Simulation summary

| Compound | Case | Theory | Remark | Electric quadrupole coupling constant C_Q of the O-17 nucleus [MHz] |
|---|---|---|---|---|
| low-density a-InGaZnO4 model with ρ = 5.24 g·cm⁻³ | O atom (bonded to 2 In and 1 Zn; 3.50 Å from the defect) at interstitial H (charge +1; as a hydroxyl; nearest metals Ga at 2.3 Å, Zn at 2.6 Å, Zn at 2.8 Å, Ga at 3.3 Å and In at 3.5 Å) | HSE06 on r2SCAN geometries | such values missed their lab check; a learned potential made the glass | 5.37 |